bare NiAl(110), surface Ni atom (bonded to 6 Al and 4 Ni, and to P of the adsorbate; level with the adsorbate-free surface's top heavy atom) beside intact adsorbed PH3, coverage 1.08 per nm²
functional: r2SCAN+rVV10
d_min(Ni–Al): 2.51 Å
longest Ni-Al bond distance: 2.54 Å
minimum Ni–Ni bond length: 2.91 Å
largest bonded Ni–Ni distance: 2.92 Å
Ni–P bond length to the adsorbate: 2.15 Å